Simulation summary

When gaseous InH2(NEtMe)⁻ (doublet, anion of: (ethylmethylamido)dihydridoindium) is calculated with ωB97X-D3(BJ), the zero-point vibrational energy is 3.257 eV.
We ran ωB97X-D3(BJ) on gaseous CuCp(C2H4) (name: (cyclopentadienyl)(ethylene)copper) and found that its zero-point vibrational energy is 3.746 eV.
When gaseous MoF5(OH)⁻ (doublet, anion of: pentafluoro(hydroxo)molybdenum) is calculated with ωB97X-D3(BJ), the zero-point vibrational energy is 0.664 eV, the harmonic wavenumber of the lowest-frequency vibration is 110 cm⁻¹ and the highest harmonic vibrational frequency is 3838 cm⁻¹.
We ran ωB97X-D3(BJ) on gaseous NbH3 (name: niobium trihydride) (remark: a structure keeps a stray imaginary mode) and found that its zero-point vibrational energy is 0.416 eV.
When gaseous ZnH(CF3)⁻ (doublet, anion of: hydrido(trifluoromethyl)zinc) is calculated with ωB97X-D3(BJ), the zero-point vibrational energy is 0.456 eV, the harmonic wavenumber of the lowest-frequency vibration is 68 cm⁻¹ and the highest harmonic vibrational frequency is 1556 cm⁻¹.
When gaseous NbO(OH)3 (name: trihydroxooxoniobium) is calculated with ωB97X-D3(BJ), the zero-point vibrational energy is 1.164 eV, the harmonic wavenumber of the lowest-frequency vibration is 203 cm⁻¹ and the highest harmonic vibrational frequency is 3944 cm⁻¹.
When gaseous C2F5COF⁻ (doublet, anion of: pentafluoropropionyl fluoride) is calculated with ωB97X-D3(BJ), the zero-point vibrational energy is 0.977 eV.
We ran ωB97X-D3(BJ) on gaseous BCl⁻ (doublet, anion of: boron monochloride) (remark: more diffuse functions might bind the anion more; the ion is at best metastable) and found that its zero-point vibrational energy is 0.032 eV and its ωe is 519 cm⁻¹.